Computed values

When IrNiTaZn (I-4m2) is calculated with PBEsol (remark: doubtful), the intraband plasma energy for polarisation parallel to the c axis is 1.311 eV.
When ordered Ba0.5Ca0.5PtN (P-4m2) is calculated with r2SCAN (remark: doubtful: two programs disagree under PBEsol), the intraband plasma energy for polarisation parallel to the c axis is 0.922 eV and the c-axis resistivity–mean free path product is 386.3 10⁻¹⁶ Ω m².
When Ga2GeNi3 (P-3m1) is calculated with r2SCAN (remark: doubtful), the intraband plasma energy for polarisation parallel to the c axis is 5.794 eV.
We ran PBEsol on In2GaTe3 (P-3m1) (-1% biaxial strain in the (0001) plane) (remark: doubtful) and found that its intraband plasma energy for polarisation parallel to the c axis is 6.133 eV and its E_strain is 1.035 meV/atom.
When AlIn2Ti3 (P4/mmm) (keeping the Sc3In2Al lattice) is calculated with r2SCAN (remark: doubtful), the intraband plasma energy for polarisation parallel to the c axis is 1.874 eV.
When MgZr2Au3 (P4/mmm) is calculated with PBEsol (remark: doubtful), the intraband plasma energy for polarisation parallel to the c axis is 4.265 eV.
When LiO2Sr (P4/mmm) is calculated with PBEsol (remark: doubtful), the intraband plasma energy for polarisation parallel to the c axis is 0.713 eV and the c-axis resistivity–mean free path product is 128.0 10⁻¹⁶ Ω m².
We ran PBEsol on AlRh5 (P4/mmm) (remark: doubtful) and found that its intraband plasma energy for polarisation parallel to the c axis is 4.779 eV.
When SrMgCu2 (R3m) is calculated with r2SCAN (remark: doubtful), the intraband plasma energy for polarisation parallel to the c axis is 3.743 eV and the c-axis resistivity–mean free path product is 21.58 10⁻¹⁶ Ω m².
We ran r2SCAN on Cd2InN (R-3m) (on the lattice of Mg2InN) (remark: doubtful) and found that its intraband plasma energy for polarisation parallel to the c axis is 3.382 eV and its c-axis resistivity–mean free path product is 28.83 10⁻¹⁶ Ω m².
We ran MS2 on BRh (P-6m2) (remark: doubtful) and found that its intraband plasma energy for polarisation parallel to the c axis is 2.674 eV.
We ran r2SCAN on Ba2Ga3Si (P-6m2) (remark: doubtful) and found that its intraband plasma energy for polarisation parallel to the c axis is 1.198 eV and its c-axis resistivity–mean free path product is 136.7 10⁻¹⁶ Ω m².